Formula	Case	Functional	Result
gaseous GeO2⁺	doublet, cation of: germanium dioxide	ωB97X-D3(BJ)	center-to-ligand d_min(Ge–O) 1.589 Å; maximum Ge–O distance (central atom to ligand) 1.722 Å; θ(O–Ge–O) 180 deg
gaseous Ge(OEt)2	-	PBE0-D3(BJ)	shortest Ge-O distance, centre to ligand 1.769 Å; longest Ge–O coordination distance at the Ge center 1.794 Å; intrinsic atomic orbital partial charge on the central germanium 0.81 e; Bader partial charge on the Ge centre 1.27 e